First-principles data

unsupported (100) nanosheet comprising 6 cationic layers of orthorhombic Pca21-ZrO2, polar axis [001], bare (1×2) slab, 1 Be on Zr sites and 1 oxygen vacancy per 51 Å², dopants in the 2nd cation layer / one-shot HSE06 on r2SCAN+rVV10 orbitals and geometries (remark: the same calculation in r2SCAN+rVV10 missed its lab check; the doped film is only metastable with the dopants in the middle; includes a rearrangement of a face with the dopants in the middle) / segregation energy of beryllium relative to the middle of the film, negative if favourable: -0.778 eV per Be